Task: estimate the DD-r2SCAN result for Ge on Si's site next to S on C's site in 4H-SiC in P63mc (on the hexagonal site of C and the hexagonal site of Si, net spin 0 μB at charge +2 and 1 μB at charge +1) (remark: the pair isn't bound at some charges).
Answer: transition level above valence band (+2/+1) 2.69 eV and transition level below conduction band (+2/+1) 0.81 eV

Task: estimate the DD-r2SCAN result for an interstitial molybdenum atom in α-Al<sub>2</sub>O<sub>3</sub> (total spin moment of 1 μB in the +1 charge state and 0 μB in the 0 charge state).
Answer: transition level above valence band (+1/0) 7.26 eV and transition level below conduction band (+1/0) 2.89 eV

Q: What does DD-r2SCAN give for a complex of oxygen-site nitrogen and zirconium-site scandium in baddeleyite (ZrO<sub>2</sub>) (charge-state-specific ground-state geometry) (remark: the pair may not be bound; its two charges lie on unlike sites or axes; not checked against measurements)?
A: The transition level above valence band (+1/-2) is 2.54 eV, the pressure coefficient of the transition level's height above the valence band (+1/-2) is 7 meV/GPa and the pressure coefficient of the transition level's depth below the conduction band (+1/-2) is -5 meV/GPa.